Formula; Space group; Theory; g(EF) [per eV per atom]
Al2Ni2Ba3; Pbcm, orthorhombic; DFT-r2SCAN; 0.72
PuRhHg; Cmcm; DFT-r2SCAN; 1.22
Ga7Pd3; Im-3m, cubic; DFT-r2SCAN; 0.20
NiTiSb; F-43m, cubic; DFT-r2SCAN; 0.73
Sn4Zr2HfSb2; C2, monoclinic; DFT-r2SCAN; 0.33
SnPd14Mg; P4/mmm, tetragonal; DFT-r2SCAN; 1.05
Rh2GeP; P2_1/c, monoclinic; DFT-r2SCAN; 0.15
AlNi4Sc5; P4/mmm, tetragonal; DFT-r2SCAN; 0.63
In4Pd4Sr3; I-43m, cubic; DFT-r2SCAN; 0.26
Eu2TlIn3; P3m1; DFT-r2SCAN; 0.16
IrNi4Co5; P1, triclinic; DFT-r2SCAN; 0.74
ZnSc4N3; P63/mmc; DFT-r2SCAN; 0.38
BaAu11Si; C2/m; DFT-r2SCAN; 0.25
W2La2C3; P2_1/c, monoclinic; DFT-r2SCAN; 0.40
CoWTi2; P4/mmm, tetragonal; DFT-r2SCAN; 0.67
Co5NbTi6; Immm, orthorhombic; DFT-r2SCAN; 0.48